Simulation summary

crystal & case & method & remark & result \\
\hline
Mg_5 on clean rutile TiO$_{2}$(110) & lowest flat-lying form & r²SCAN+rVV10 & depends on the slab's thickness & shortest Mg-Mg distance in the cluster 2.92 angstrom; d$_{min}$(O_surf) 1.94 angstrom; cluster net spin magnetic moment from Hirshfeld analysis 0.0 Bohr magnetons; adhesion energy relative to the free cluster frozen in its supported geometry (positive = bound) 10.02 eV \\
a 4-atom Mg cluster on TiN(111), with a full layer of NH in the places of the next N & lowest flat-lying form & r²SCAN+rVV10 & an idealized termination & shortest Mg-Mg distance in the cluster 2.97 angstrom; d$_{min}$(N_surf) 2.08 angstrom; cluster net spin magnetic moment from Hirshfeld analysis 0.6 Bohr magnetons; adhesion energy relative to the free cluster frozen in its supported geometry (positive = bound) 5.84 eV \\
a 3-atom Mg cluster on bare C54-TiSi2(001) & lowest flat-lying form & r²SCAN+rVV10 & the thin slab distorts; the surface is metastable, as it has a lower form & shortest Mg-Mg distance in the cluster 2.85 angstrom; d$_{min}$(Si_surf) 2.56 angstrom; cluster net spin magnetic moment from Hirshfeld analysis 0.0 Bohr magnetons; adhesion energy relative to the free cluster frozen in its supported geometry (positive = bound) 4.48 eV \\